Calculations on N on C's site next to P on C's site in 4H-SiC (P63mc) (in its lowest form at each charge) with hybrid DFT (HSE06) (remark: the pair may not be bound; not checked against measurements) yield an Ω<sub>rel</sub> for q = +2 with E<sub>F</sub> at the valence-band maximum of 8.9 Å3, a relaxation volume for q = +2, E<sub>F</sub> at the CBM of 9.6 Å3, a gradient of formation energy against tensile biaxial strain, (001) plane, charge +2, p-type limit (E<sub>F</sub> at VBM) of -309 meV/% and a formation energy strain slope, uniaxial tension ∥ [100], q = +2, E<sub>F</sub> − E<sub>VBM</sub> = 0 of -122 meV/%.
Calculations on the dissociation of adsorbed Co(CO)<sub>3</sub>(NO) into adsorbed Co(CO)<sub>3</sub> and NO on Si-terminated CoSi<sub>2</sub>(111) with 5.4 preadsorbed N atoms per nm² (simulation cell of 1.12 nm² in the surface plane) with r2SCAN+rVV10//rev-vdW-DF2 (remark: the same calculation in rev-vdW-DF2 missed its lab check on clean surfaces' barriers; the layer has a lower arrangement that the search missed; the barrier may be too high, as the path starts above the reactants' lowest state; the saddle has no imaginary mode on a rigid slab; the surface itself rearranges; the layer rearranges into a higher form than its reference, and a lower one may exist; may include a further rebuilding of the surface; the layer is metastable) yield an E<sub>a</sub>,app (from the gas-phase reactant) of -1.42 eV.
With LAK on r2SCAN geometries, we obtain for W-doped MgZnO<sub>2</sub> (Pmc2₁) with 3.12% of the Mg sites replaced by W (6.6×10²⁰ cm⁻³) (ordered alloy host, neutral periodic dopants, undoped r2SCAN lattice kept, Wyckoff site symmetry m, no SOC) (remark: not checked against measurements; another form is close in energy, and other methods may prefer it) a band center of the minority-spin W d impurity band in the conduction band relative to E<sub>VBM</sub> of 5.16 eV, a bottom of the minority-spin W d level in the conduction band above the valence band edge of 4.94 eV, an E<sub>top</sub> of the minority-spin W d conduction-band level − E<sub>VBM</sub> of 5.56 eV, an occupancy f of the W-d level in the CB (minority spin) of 0.0 % and a W weight of the minority-spin W d level in the CB of 58 %.
With r2SCAN-D4//ωB97X-D3(BJ), we obtain for the gas-phase oxidative addition PtCl2(CO)2 + HF → PtHCl2F(CO)2 (remark: the same calculation in ωB97M-V missed its lab check on activation energies; a far lower saddle may exist) an activation enthalpy at 298 K relative to the separated reactants on the singlet surface of 264.9 kJ mol⁻¹.
Calculations on a Ga atom (bonded to 4 O at 1.83 to 1.85 Å) in amorphous Ga-Zn oxide (Ga:Zn = 1:2) (defect-free, quenched sample 7) with LAK on r2SCAN geometries (remark: such values missed their lab check; a learned potential made the glass) yield a ⁷¹Ga C_Q of 4.7 MHz.
With DD-r2SCAN, we obtain for the point defect N<sub>O</sub> in orthorhombic HfO<sub>2</sub> (Pca2<sub>1</sub>, No. 29) (O site type: 4 × Hf at mean 2.18 Å, spin polarization 0 μB at q = +5 and 1 μB at q = +4, metastable minimum used for q = +4) (remark: it has rearranged away from the named sites; one charge is never the lowest (negative U); an unsure charge correction; a lower structure may be missing; such values missed their lab check) a photon energy of vertical emission on electron capture at charge +5, if radiative of 1.20 eV, an optical ionization energy (vertical) for electron detrapping from charge +4 of 4.11 eV, a vertical emission energy for recombination of a valence band hole with the defect in charge state +4 of 2.76 eV and a vertical optical ionization energy, hole to the valence band, initial charge state +5 of 5.67 eV.
With ωB97M-V//ωB97X-D3(BJ), we obtain for the gas-phase dissociative ionization e⁻ + Cu(nacnac)(NCMe) → Cu(nacnac) + MeCN⁺ + 2 e⁻ (NCMe: acetonitrile, nacnac: N,N'-dimethyl-2,4-pentanediiminato) (remark: not checked against measurements) a thermodynamic energy threshold E<sub>thr</sub> at 0 K of 12.69 eV.
With HSE06+D3(BJ) + transition-state theory with a kT/h prefactor, we obtain for near-interface V_O, amorphous SiO<sub>2</sub> on 1L MoS<sub>2</sub> (3.2 Å into the amorphous SiO2 from interface 1, total charge +1, reaction: Si-H-Si → Si-Si + H on a nearby anion) (remark: one path at one site in one model; not checked against measurements) a log10(k<sub>forward</sub> [s⁻¹]), ZPE included, at 125 °C of -14.4 and a log10(k<sub>forward</sub> [s⁻¹]), ZPE included, at 400 °C of -3.0.
Calculations on a periodic (101) heterostructure of rutile-structured TiO<sub>2</sub> and HfO<sub>2</sub> (cation planes per layer: 1/3, stress: zero, SG Pc, axes: ideal rutile) with PBEsol on r2SCAN+rVV10 geometries (remark: not checked against measurements) yield a mean Z*<sub>aa</sub>(Ti) of 5.26 e, a site-averaged b-axis Born effective charge of titanium of 5.75 e, an avg. Ti Born effective charge (BEC, cc component) of 5.79 e, a mean Z*<sub>aa</sub>(Hf) of 5.41 e, a site-averaged b-axis Born effective charge of hafnium of 5.40 e and an avg. Hf Born effective charge (BEC, cc component) of 6.62 e.
Calculations on the decomposition step of surface-bound cyclic CH<sub>2</sub>CH<sub>2</sub>CH<sub>2</sub>CHCH to cyclic CH<sub>2</sub>CH<sub>2</sub>CHCHCH plus adsorbed H on Si/Ti-terminated Ti<sub>5</sub>Si<sub>3</sub>(0001) with RPBE//rev-vdW-DF2 (remark: the program warned about an electronic state) yield an activation barrier relative to the adsorbed reactant of 0.91 eV and an E<sub>a</sub>,app (from the gas-phase reactant) of 0.22 eV.
With PBEsol on r2SCAN geometries, we obtain for the recoil ejection of AlBr2 from the surface of surface obtained by adding 8.9 Br atoms per nm² to bare Al(110) (whole AlBr<sub>2</sub> group kicked along the outward surface normal, 2 Al–Br bonds to the surface, group's Al atom 1.16 Å below the topmost atom, 0.90 nm² cell, 0 K) (remark: the same calculation in r2SCAN missed its lab check on differences between elements' cohesive energies) an E<sub>removal</sub> (neutral AlBr<sub>2</sub> to infinite separation, unrelaxed) of 2.88 eV.
Calculations on the reaction Zn(C2H5)2(g) + H* → ZnC2H5* + C2H6(g) (exchange with a surface group; the molecule's C atom bonds to the surface group's H atom, and the rest of the molecule stays on the surface) at a surface N atom on GaN (000-1) face covered with adsorbed hydrogen (H-covered to 0.75 monolayer, 1.05 nm² periodic surface cell) with r2SCAN+rVV10 yield a ZPE correction to the activation barrier, relative to the adsorbed state of -0.11 eV, a zero-point vibrational energy (ZPVE) correction to the TS energy, relative to the separated reactants of -0.10 eV, a ΔZPE_ads before reaction of 0.01 eV and a difference in zero-point energy between the separated products and the separated reactants (products minus reactants) of -0.01 eV.
Calculations on an O atom (bonded to 1 In and 3 Zn; 3.24 Å from the defect) at interstitial H (charge -1; as a hydroxyl; nearest metals Zn at 2.4 Å, Zn at 2.5 Å, In at 2.9 Å, Zn at 3.0 Å and In at 3.1 Å) in amorphous In-Zn-O with In:Zn = 1:2 with LAK on r2SCAN geometries (remark: such values missed their lab check; a learned potential made the glass; it may ionize in a larger cell; metals trap two of the electrons, and in HSE06 such forms are almost never as stable as charge +1; includes a lasting rearrangement of the glass) yield a ¹⁷O quadrupole coupling constant (C_Q) of 0.50 MHz.
Calculations on a Ga atom (with a share of the trapped electrons; neighbours O at 1.92, 1.94 and 2.04 Å; nearest metal In at 2.76 Å; 1.43 Å from the defect) at an O vacancy with one H 2.8 Å away (charge -1; as H on metal; the missing O was bonded to 3 In and 1 Ga; the metals nearest to the vacant site are Ga at 1.4 Å, In at 2.0 Å, In at 2.5 Å, In at 3.6 Å and Ga at 3.9 Å) in amorphous In-Ga-Zn oxide (In:Ga:Zn = 3:1:1) with DFT (r2SCAN) (remark: not checked against measurements; a learned potential made the glass; metals trap two of the electrons, and in HSE06 such forms are almost never as stable as charge +1; without the cell's charged background, about 0.2 eV higher per unit of positive charge; with the core hole its sign may differ) yield an initial-state Ga 1s core-level shift (CLS) from the mean Ga binding energy in the defect-free film of 0.54 eV and a ΔE<sub>B</sub>(Ga 1s, initial state) with respect to the same site in the defect-free cell of 0.03 eV.
With PBEsol ΔSCF on r2SCAN+rVV10 geometries, we obtain for a C atom (bonded to H and 2 C; one of 3 alike) of intact adsorbed pyridine on amorphous Si<sub>3</sub>N<sub>4</sub> slab terminated by NH<sub>2</sub> (4.3 nm⁻²) and NH (4.3 nm⁻²) (adsorbed at a surface density of 0.86 × 10¹⁴ per cm²) (remark: not checked against measurements; one small patch, and a learned potential made the glass; the surface is metastable, as it has a lower form; less sure, as electrons probably drifted into a level that the hole pulls down) a C 1s XPS binding-energy shift relative to C bonded to H and 2 C in pyridine vapour, averaged over 3 such atoms of -1.15 eV.
With r2SCAN with HSE06 band edges, we obtain for the point defect Ar<sub>i</sub> in B-Nb<sub>2</sub>O<sub>5</sub> (C2/c, No. 15) (at the chemical-potential limit giving the lowest formation energy, Δμ(Ar) = 0 eV (elemental reference)) (remark: a lower state may be missing; the guest may have taken a host atom's site; not checked against measurements) an E<sub>form</sub> at the VBM (q = +3) of -0.84 eV and an E<sub>form</sub> at the VBM (q = +2) of 0.80 eV.
With LAK ΔSCF on r2SCAN geometries, we obtain for an O atom (of a hydroxyl; neighbours Ga at 1.86 Å (which has 4 O), Zn at 1.97 Å (4 O); H at 0.986 Å; 0.99 Å from the defect) at interstitial H (charge +1; as a hydroxyl; nearest metals Ga at 2.4 Å, Zn at 2.4 Å, Ga at 2.7 Å, Ga at 2.7 Å and Zn at 2.9 Å) in amorphous Ga-Zn-O with Ga:Zn = 1:1 (remark: a learned potential made the glass; includes a lasting rearrangement of the glass; without the cell's charged background, about 0.2 eV higher per unit of positive charge) an O 1s chemical shift in binding energy, referenced to the average of all O sites in the defect-free film of 1.48 eV.
Calculations on an O atom (bonded to 1 In, 1 Ga and 1 Zn; 3.17 Å from the defect) at an O vacancy (charge +2; the missing O was bonded to 2 Ga and 1 Zn; nearest metals Zn at 2.1 Å, Ga at 2.3 Å, Ga at 2.9 Å, Ga at 3.0 Å and Zn at 3.7 Å) in amorphous mixed oxide of indium, gallium and zinc in the atomic proportions 1:2:1 with HSE06 on r2SCAN geometries (remark: such values missed their lab check; a learned potential made the glass; the sign means little, as η is near 1) yield a ¹⁷O quadrupole coupling constant (C_Q) of -5.31 MHz.
With r2SCAN molecular dynamics, we obtain for one impact of a neutral 25 eV Ar atom on CH<sub>3</sub>-terminated Si(111) (normal impact, aimed 0.1 Å from the top Si atom, perpendicular distances of the path 0.96 Å to H 2.3 Å above the top and 0.99 Å to H 2.3 Å above the top, slab temperature 0 K, depth zero at the host's highest atom, positive into the slab, negative above) (remark: one trajectory, not a mean) a distance between the projectile and the closest atom at time 1.2 fs of 3.17 Å, a distance between the projectile and the closest atom at time 7.1 fs of 2.56 Å, a distance between the projectile and the closest atom at time 13.1 fs of 2.03 Å, a distance between the projectile and the closest atom at time 19.8 fs of 1.73 Å, a distance between the projectile and the closest atom at time 31.5 fs of 1.74 Å and a distance between the projectile and the closest atom at time 72.1 fs of 2.44 Å.
With hybrid DFT (HSE06), we obtain for interstitial Pd in α-Ga2O3 (R-3c) (remark: a lower state may be missing; less sure for a partly filled d or f shell; the host's gap may be too narrow; the guest may have taken a host atom's site; this method missed its lab check) a (4+/3+) charge transition level above the VBM of 1.62 eV and a (4+/3+) charge transition level below the CBM of 3.02 eV.
With HSE06-D3(BJ)//r2SCAN+rVV10, we obtain for the reaction O-Al(OMe)2* + H2O → O-Al(OH)(OMe)* + MeOH (co-reactant's ligand exchange; following O-H* + Al(OMe)3 → O-Al(OMe)2* + MeOH; the grafted Al is bonded to one O and two OH of the surface) on hydroxylated α-Al2O3(0001), with 15.3 bridging OH per nm² (1.37 nm² cell) (remark: not checked against measurements) an energy change on reactant adsorption (adsorbed minus separated) of -0.63 eV, a ΔE from infinitely separated reactants to infinitely separated products of 0.07 eV, a reaction energy ΔE at the best site sampled, with reactants and products at infinite separation of -0.04 eV, an E(adsorbed products before desorption) − E(separated reactants) of -0.32 eV and a desorption energy of the gas-phase product of 0.39 eV.
With DFT (r2SCAN), we obtain for a Ga atom (bonded to 4 O; 3.84 Å from the defect) at an O vacancy holding two H (charge +2; as one H on metal and a hydroxyl; the missing O was bonded to 2 Ga and 1 Zn; nearest metals Ga at 1.8 Å, Ga at 1.9 Å, Zn at 2.6 Å, Ga at 2.9 Å and Ga at 3.7 Å) in amorphous mixed oxide of indium, gallium and zinc in the atomic proportions 1:4:1 (remark: not checked against measurements; a learned potential made the glass; without the cell's charged background, about 0.2 eV higher per unit of positive charge; with the core hole its sign may differ) an initial-state Ga 1s core-level shift (CLS) from the mean Ga binding energy in the defect-free film of 0.36 eV and a ΔE<sub>B</sub>(Ga 1s, initial state) with respect to the same site in the defect-free cell of 0.23 eV.
With LAK on r2SCAN geometries, we obtain for GaN:Sn (P63mc, [Sn] = 2.7×10²¹ cm⁻³, 6.25% of N sites) (periodic charge-neutral doping, pristine r2SCAN lattice constants, SOC not included) (remark: not checked against measurements) a magnetic moment per dopant atom of 0.56 Bohr magnetons, an atom-resolved magnetic moment M(Sn) of 0.20 Bohr magnetons and a spin moment on the atoms adjacent to Sn of 0.09 Bohr magnetons.
Calculations on an isolated Au adatom at a close-packed step edge of V(110) with RPBE (remark: the same calculation in r2SCAN+rVV10 missed its lab check on metal adatoms; the program warned about an electronic state) yield an adatom adsorption energy at the lower step edge, referenced to the isolated atom (negative if bound) of -3.745 eV.